triclinic CuAg3Hg2Si2S8 in P1 by HSE06 => mean separation ⟨d⟩ between silver and its 4 closest neighbors 2.553 Å
tetragonal Sc2S in P4/nmm, (100) slab, 10.8 Å slab by PBEsol => workfunction 3.18 eV
monoclinic CoAsP in P2_1/c by r2SCAN => hole eff. mass (directional harmonic avg.) 0.472 m0, optical transition energy (median) 3.040 eV
monoclinic BaIn3Bi2 in C2/m, (110) slab, 10.6 Å slab by r2SCAN => workfunction 3.51 eV
orthorhombic YNbN2 in Pnma, (100) slab, 8.4 Å slab by PBEsol (remark: doubtful: this method may have relaxed the cell to another structure than the given one) => workfunction 3.87 eV
Fr2AgF6 in Fm-3m by AM05 (remark: doubtful: the average over energy may be far from the value at the Fermi level itself, and can even change the other way) => density of states within about 0.4 eV of the Fermi energy 0.613 states/eV per atom
monoclinic Sc4GeTe4 in C2/m, Bi atom occupying a Te lattice site (Bi_Te) (4-fold site), 1 out of 24 by SG4 => density of states within about 0.4 eV of the Fermi energy 0.235 states/eV per atom
tetragonal Ti4SiBi2 in I4/mcm, (101) slab, 6.6 Å slab by r2SCAN => surface energy γ 1.47 J/m²
monoclinic nickel tungstate in P2_1/c, (010) slab, 9.3 Å slab by HSE06 => magnetic moment 0.33 μ_B/atom
Ti3Nb in Amm2, (010) surface, 7.9 Å film by r2SCAN => average nearest-neighbor distance ⟨dNN⟩ 2.706 Å, distance between the top and bottom atomic planes of the slab 6.053 Å, smallest interatomic separation 2.655 Å
tetragonal Y6In3O2 in I4/mmm, (101) slab, 9.1 Å slab by PBEsol => density of states within about 0.2 eV of the Fermi energy 0.831 states/eV per atom
triclinic Li3IrO4 in P-1 by r2SCAN => highest spin moment of any atom 0.908 μ_B
La2SnO, (001) film, ~9 Å thick, indexed on the ordered crystal's axes by r2SCAN => density of states within about 0.2 eV of the Fermi energy 0.229 states/eV per atom
monoclinic SiGeC2 in Cm by PBEsol => SiC–GeC mixing energy (P63mc endmembers as reference) 6.131 meV atom⁻¹
cubic indium germanate, Y atom occupying an In lattice site (Y_In), 1 out of 8 by mBEEF (remark: doubtful: it includes the strain energy of another functional's geometry) => substitution energy E_sub -5.85 eV
orthorhombic CaMg2S3 in Immm, (010) slab, 8.1 Å slab by PBEsol => ionization potential 5.24 eV
tetragonal Ti2Pt2InBi in I-42d, (110) slab, 6.6 Å slab by PBEsol => workfunction 4.29 eV
Hf3SnO8 in C2/m, neutral Hf vacancy (site 1 of 2), 36-atom cell, from the pure elements by HSE06 => formation energy 18.72 eV
tetragonal In3GaN4 in I-42m, Sn atom occupying an In lattice site (Sn_In) (site 2 of 2), 16.7% Sn doping by r²SCAN+D3(BJ)-ATM+SOC => calculated energy of the lowest unoccupied state relative to the highest occupied state 0.000 eV
monoclinic InAl2P2As in Cm, (010) slab, 6.0 Å slab by r2SCAN => ionization potential 5.65 eV
YPtAu2 in I-4m2, neutral Y-on-Au antisite (site 2 of 2), 36-atom cell, from the pure elements by HSE06 (remark: doubtful: it includes the strain energy of another functional's geometry) => formation energy -0.02 eV
monoclinic Nb2Te in C2/m, (001) slab, 9.5 Å slab by HSE06 => density of states within about 0.2 eV of the Fermi energy 0.248 states/eV per atom
monoclinic Mg2IrZn2 in C2/c, In atom occupying a Zn lattice site (In_Zn), 1 out of 12 by MS-B86bl => density of states within about 0.4 eV of the Fermi energy 0.346 states/eV per atom
monoclinic BaAgI3 in C2/m, neutral missing I atom (V_I) (next to 2 Ag), periodic cell with 30 atoms by PBEsol (remark: doubtful: the moment doesn't fit the electron count, so bands are partly filled on this k-mesh) => total spin magnetic moment of the cell 0.557 μ_B, highest spin moment of any atom 0.053 μ_B